Crystal  System  Theory  Remark  ¹⁷O NMR quadrupolar coupling parameter C_Q [MHz]
amorphous InGaZnO4  O atom (bonded to 1 In, 1 Ga and 1 Zn at 1.82 to 2.12 Å), defect-free, quenched sample 8  LAK on r2SCAN geometries  such values missed their lab check; a learned potential made the glass  4.13